Computed values

DFT (PBEsol) run on LiMgPtAs (F-43m, #216) finished: bulk modulus K = 99 GPa
r2SCAN meta-GGA run on Pb2HgS2Te (I-4m2, #119) finished: hole conductivity effective mass (directional harmonic mean) = 0.561 m_e
r2SCAN meta-GGA run on Ag3Cd2AsO6 (C2/m, #12), [010]–[100] shear strain: +1.2% finished: strain energy = 0.249 meV atom⁻¹, tangential stress = 0.473 GPa
r2SCAN+rVV10 run on Sn2Ge2SeTe3 (Pm, #6), under uniaxial strain of +0.8% in the [010] direction finished: mean atomic volume = 29.2 Å³ per atom